DFT results

With HSE06-D3(BJ)//r2SCAN+rVV10, we obtain for the etch step (*O)SiF3 + HF(g) + NH3(g) → *OH + NH3(g) + SiF4(g) (HF breaking the last Si-O back bond, with NH3 as the proton's relay; once the site has reacted with 2 HF) on α-cristobalite SiO2(101) with 4.9 NH2 per nm² (1.63 nm² cell) (remark: not checked against measurements; a better way to the gas may need less; the surface is metastable, as it has a lower form) an energy required to desorb both gaseous products of 1.19 eV.
Calculations on Be on Ga's site next to a vacancy of Ga in wurtzite GaN [P63mc] (net spin 2 μB at charge -2 and 1 μB at charge -3) with DD-r2SCAN (remark: the pair isn't bound at some charges; from an extrapolated curve; such barriers missed their lab check, and real ones can be far lower) yield a classical hole trapping barrier from configuration-coordinate potential energy curves, defect charge -3 before capture of 1.89 eV.
With DD-PBE0, we obtain for F on O's site in amorphous In-Ga-Zn oxide (In:Ga:Zn = 3:1:2) (remark: a learned potential made the glass; not checked against measurements; the sites that gave a value needn't be typical; some of the neutral vacancies are shallow in r2SCAN, and may ionise in a larger cell) a standard deviation over sites of the Fermi level, counted upwards from the conduction band minimum, at which the ion takes two electrons and parts into a neutral O vacancy and a distant ion (charge +1) of 0.30 eV.
Calculations on the cyclo-CH2CH2CHCHCH2CHCHCH adsorption structure on Rh(100) with r2SCAN+rVV10//rev-vdW-DF2 (remark: the same calculation in rev-vdW-DF2 missed its lab check; some starts fell apart, so it may be short-lived) yield a formation energy (reference species: CH4(g), H2(g)) of 6.39 eV.
Calculations on Fe-substituted wurtzite AlN (8.33% cation-site substitution) (stress-free, one quasi-random Al44Fe4N48 cell, single domain) with LDA (remark: not checked against measurements; the gap is narrow, which makes responses unsure) yield a C11 of 380 GPa, a C12 of 145 GPa, a C13 of 119 GPa, a C33 of 358 GPa and a C44 of 108 GPa.
With r2SCAN, we obtain for a pair made of zirconium-site strontium and zirconium-site titanium in monoclinic ZrO2 [#14] (in its lowest form at each charge) (remark: the pair may not be bound; the supercell may bias an open shell's anisotropy; not checked against measurements) a lowest of the three principal elastic dipole components, charge -3, Fermi level pinned to the VBM (positive = lattice dilation) of 9.9 eV, a middle principal elastic dipole moment at charge -3, Fermi level at VBM (sign convention: positive expands the crystal) of 11.7 eV and an elastic dipole tensor, max. principal value (q = -3, E_F at VBM, > 0 for expansion) of 28.9 eV.
With HSE06, we obtain for O interstitial near the amorphous HfO2/amorphous In2O3 interface (1.0 Å into the amorphous In2O3 from interface 1, bonded to 1 Hf + 2 In at charge +2, bonded to 2 Hf + 2 In at charge -2) (remark: one site in one model; this method missed its lab check) an isotropic HFCC (17O) of the atom with the largest spin population, charge state +1 of -61.4 MHz.
With r2SCAN, we obtain for an O atom (bonded to 2 In and 2 Zn; 3.81 Å from the defect) at an O vacancy with one H 2.9 Å away (charge -1; as H on metal; the missing O was bonded to 1 In and 3 Zn; the metals nearest to the vacant site are Zn at 1.5 Å, Zn at 1.6 Å, Zn at 1.9 Å, In at 2.7 Å and In at 2.9 Å) in amorphous In-Zn oxide (In:Zn = 1:2) (remark: not checked against measurements; a learned potential made the glass; metals trap two of the electrons, and in HSE06 such forms are almost never as stable as charge +1; without the cell's charged background, about 0.2 eV higher per unit of positive charge; with the core hole its sign may differ) an initial-state O 1s binding energy relative to the average for oxygen in the defect-free film of -0.11 eV and a defect-induced initial-state shift in the O 1s binding energy of the same atom of -0.24 eV.
With HSE06, we obtain for Si on B's site next to a vacancy of B in BN [F-43m] (charge -1, spin 1/2, about Cs symmetry, nucleus: B with 4 N at 1.52 to 1.59 Å, 1.52 Å from the atom with the most spin) a boron-11 quadrupole coupling constant (QCC) of 0.48 MHz, a η_Q of 0.38, a spin-up minus spin-down electron count in the atom's Voronoi cell of -0.007 electrons, an atomic s spin population ρ_s (PAW sphere) of -0.004 electrons and a p-orbital spin population in the atom's PAW sphere of -0.014 electrons.
Calculations on a shorted capacitor of tetragonal (P4mm) KNbO3 (001) between Pt(001) electrodes (16 cation planes thick, ending in NbO2 below and KO above, fcc Pt strained to fit the film, abrupt single-domain model, polarized toward the top interface) with RPBE on r2SCAN+rVV10 geometries (remark: the same calculation in HSE06 missed its lab check; a band edge is near the Fermi level in r2SCAN+rVV10, so carriers may spill into the film) yield a Schottky barrier for electrons Φ_Bn (P away from the contact) of -0.02 eV, an electron injection barrier at the electrode to which the polarization points of -0.05 eV, a hole SBH at the interface on the tail side of the polarization vector of 1.67 eV and a p-type SBH (polarization into the interface) of 1.70 eV.
Calculations on the reaction Al(iPr-amd)(C2H5)2* → Al(iPr-amd)(C2H5)* + C2H5* on Al/Cu-terminated θ-CuAl2(101) (iPr-amd: N,N'-diisopropylacetamidinate) with RPBE//rev-vdW-DF2 (remark: this method puts whole depositions too far uphill) yield an energy change of the surface reaction, each species adsorbed on its own of -0.76 eV.
Calculations on the reaction Ru(EtCp)* + O* → Ru* + cyclo[C(CH2CH3)(O)CHCHCHCH]* on Ru(10-15) with harmonic transition-state theory on optB88-vdW//rev-vdW-DF2 (remark: the same calculation in rev-vdW-DF2 missed its lab check on barriers; an adsorbate's ring lies on the surface, and has nearly left its metal; the saddle is only one stage's, and another may be higher; the barrier may be far too high, as the path may not begin at the reactant's lowest pose; DFT didn't follow the whole path) yield a log10(k_f/s⁻¹) at 200 °C, per site at unit coverages of -15.5, a log10(k_f/s⁻¹) at 300 °C, per site at unit coverages of -10.5 and a log10(k_f/s⁻¹) at 400 °C, per site at unit coverages of -7.1.